GW (G0W0@PBE) predicts that GeSi3 (P3m1) (+1.5% biaxial strain in the (0001) plane) has a computed direct gap Eg,dir of 0.932 eV. PBEsol gives NbPS (Immm) (+0.5% uniaxial strain along [100]) a longest P bond length in the first coordination shell of 2.571 Å and an average transverse strain of -0.124 %. PBE+U predicts that Ba3FeGe5O14 (P1) has a formation energy per atom of -2.48 eV per atom. MACE-MPA-0 (machine-learned potential) predicts that trigonal WMoIr3Al7 (P312, no. 149) has a formation energy per atom of -0.39 eV per atom. PBE predicts that trigonal In3PBi2 (P3m1, no. 156) (remark: doubtful: it includes the strain energy of another functional's geometry) has a formation energy per atom of 0.01 eV per atom. SevenNet-l3i5 (machine-learned potential) predicts that Pt3NiSi4 (Pmc21) (-0.75% biaxial strain in the (001) plane) has a mean atomic volume of 14.5 Å³/atom. r²SCAN predicts that sinoite (disilicon dinitride oxide) has an elastic-constant Debye temperature TD of 868.6 K. PET-MAD-S 1.6 (machine-learned potential) predicts that In2Ga2As3Sb (Pm) (+3% biaxial strain in the (001) plane) has an E_strained − E_unstrained of 15.82 meV per atom and an average in-plane normal stress (+ tensile, − compressive) of 3.048 GPa.